DFT results

Crystal & Space group & Theory & Mean linear CTE mismatch with 17 × 10⁻⁶/K at 300 K (HSE06) [10⁻⁶/K] \\
\hline
YbBr2 & Pbcn & derived from first-order quasi-harmonic phonons in HSE06 (with r2SCAN's k-mesh correction) & 1.17 \\